Simulation summary

We ran DFT-r2SCAN on LaNiRhGe2 [I-4m2] and found that its 4d orbital population per Rh atom (occupied states) is 8.3, its occupied Rh 4d band center relative to the Fermi level is -2.94 eV, its 4s orbital population per Ge atom (occupied states) is 1.4, its occupied Ge 4s band center relative to the Fermi level is -9.18 eV, its 4p orbital population per Ge atom (occupied states) is 2.9 and its occupied Ge 4p band center relative to the Fermi level is -3.34 eV.
When tetragonal B$_{2}$Hf$_{2}$Ru$_{5}$Ta [P4/mbm, tetragonal] is calculated with DFT-r2SCAN, the product of resistivity and electron mean free path along the least favourable axis is 28.4 ×10⁻¹⁶ Ω m².